Calculated properties

Task: estimate the r2SCAN meta-GGA result for a Po-on-Te substitution in a sheet of Ti2TeSe6 (1 out of 5).
Answer: EA 5.23 eV

Task: estimate the WC result for the (100) surface of PbSn2Te3 (Immm) (11.2 Å film) (remark: doubtful).
Answer: theoretical band gap E_g 0.00 eV

Task: estimate the optB88-vdW result for Ta substituting for Sc (next to 3 Al, 4 Cu, 1 Ir and 6 Sc) in Sc4IrCu2Al (R-3m) (1 in 16).
Answer: mean density of states in a window of roughly ±0.4 eV centred on E_F 0.633 states/eV per atom

Q: What does DFT-LDA give for the (110) tetragonal MnFe2CoPt2 surface (#99) (film thickness 5.6 Å)?
A: The net magnetic moment μ is 1.79 μ_B/atom.

Task: estimate the HSE06 hybrid DFT result for a neutral Ga-site vacancy in hexagonal CaAg3Ga2 (#191) (cell size N_atoms = 36).
Answer: mean density of states in a window of roughly ±0.4 eV centred on E_F 0.317 states/eV per atom

Task: estimate the HISS result for rhombohedral ordered PbSe0.4Te0.6 (#166).
Answer: theoretical band gap E_g 1.05 eV

Q: What does HSE06 hybrid DFT give for the (100) surface of Ba4Ag2O (P21/m) (14.6 Å film)?
A: The WF is 2.24 eV.

Task: estimate the TASK result for the (100) surface of Pd2Zn3Al2 (C2/m) (8.7 Å film).
Answer: WF 4.34 eV

Q: What does DFT-LDA give for monoclinic Ti8N3O2 (#12)?
A: The mean density of states in a window of roughly ±0.4 eV centred on E_F is 0.651 states/eV per atom.

Q: What does r²SCAN+rVV10 give for tetragonal TiW8 (#139) (remark: doubtful: it includes the strain energy of another functional's geometry)?
A: The formation energy is -0.06 eV atom⁻¹.

Q: What does optB86b-vdW give for hexagonal TaZn3 (#194)?
A: The mean density of states in a window of roughly ±0.4 eV centred on E_F is 0.372 states/eV per atom.

Q: What does OFR2 give for an Al-on-Zn substitution in hexagonal BaPtZn (#194) (Al doping level: 6.25%)?
A: The mean density of states in a window of roughly ±0.4 eV centred on E_F is 0.433 states/eV per atom.

Task: estimate the r2SCAN meta-GGA result for a F-on-O substitution (site 3 of 3) in hexagonal Ca3SiO5 (#186) (1 out of 20).
Answer: net spin magnetisation per cell 1 μB and maximum spin magnetic moment on a single atom 0.068 μB

Q: What does PBEsol+DMFT give for the (10-10) trigonal KCrS2 surface (#164) (film thickness 6.2 Å)?
A: The maximum dynamically screened moment of a d shell in the paramagnetic state is 3.102 μB and the largest instantaneous d-shell magnetic moment is 3.315 μB.

Task: estimate the PBE0-1/3 result for rhombohedral LiLa2FeO6 (#148) (remark: not the ground state).
Answer: theoretical largest gap near E_F 3.903 eV, theoretical energy of the lowest unoccupied state relative to the highest occupied state 3.903 eV and maximum spin magnetic moment on a single atom 2.849 μB

Q: What does HSE06 hybrid DFT give for tetragonal CaMgLaAg (#99)?
A: The theoretical band gap E_g is 0.00 eV.